r2SCAN+U run on Y2MoO5 in No. 62 (remark: the magnetic order is undecided) finished: maximum local magnetic moment = 1.19 μB, saturation magnetic polarisation Js = 0.26 T, lowest energy among non-FM spin configurations, referenced to FM = -1 meV per magnetic atom
r2SCAN+U run on Sr2FeAlO6 in P4/mmm finished: maximum local magnetic moment = 3.17 μB, saturation magnetic polarisation Js = 0.44 T, magnitude of the spin polarisation P at the Fermi energy = 43 %, lowest energy among non-FM spin configurations, referenced to FM = 12 meV per magnetic atom